Computed values

Q: What does r2SCAN+rVV10 give for tin-119 Mössbauer spectra of CuMnSn2Te5 (Cmc2_1)?
A: The ⟨δ⟩ relative to CaSnO3 or SnO2 is 3.14 mm/s.